Calculations on InBPSb [#47] with mBEEF (remark: doubtful: it includes the strain energy of another functional's geometry) yield a formation energy from the elements of 1.0 eV per atom. With SCAN, we obtain for HfTiRhAu3 [#99] (remark: doubtful: it includes the strain energy of another functional's geometry) a formation energy from the elements of -0.8 eV per atom. Calculations on Fe7GaN2 [#123] with DFT-PBEsol yield a formation energy from the elements of -0.2 eV per atom. Calculations on BaIr2In9 [#191] with DFT-r2SCAN yield a formation energy from the elements of -0.4 eV per atom. Calculations on Y6IrS12 [#148] with DFT-PBEsol yield a formation energy from the elements of -1.6 eV per atom. Calculations on Sc3BiTe5Se [#11] with DFT-PBEsol yield a formation energy from the elements of -1.0 eV per atom. With DFT-r2SCAN, we obtain for HfZrN2 [#187] a formation energy from the elements of -1.9 eV per atom. With DFT (LDA), we obtain for V3S4Se2 [P3m1] (remark: doubtful: it includes the strain energy of another functional's geometry) a formation energy from the elements of -0.9 eV per atom. Calculations on Ta3CoNi2Si3 [P3m1] with DFT-r2SCAN yield a formation energy from the elements of -0.2 eV per atom. Calculations on HfTa5Si4 [P4/m] with DFT-HSE06 (remark: doubtful: it includes the strain energy of another functional's geometry) yield a formation energy from the elements of -0.7 eV per atom. With MACE-MPA-0 (machine-learned potential), we obtain for Sc5AsS4 [#71] a formation energy from the elements of -1.8 eV per atom. Calculations on C2H5N3O3 [#9] with r2SCAN+D3(BJ) yield a formation energy from the elements of -0.5 eV per atom. Calculations on Hf2Ta3N4 [P-3m1] with TPSS yield a formation energy from the elements of -1.3 eV per atom. Calculations on ZrW2TaC4 [#12] with DFT-PBEsol (remark: doubtful: the cell's symmetry or starting geometry may have kept it from a lower structure) yield a formation energy from the elements of -0.4 eV per atom. Calculations on BaSrTiSe4 [#11] with DFT-PBEsol yield a formation energy from the elements of -1.6 eV per atom. Calculations on CaRh5 [#191] with DFT-PBEsol yield a formation energy from the elements of 0.0 eV per atom.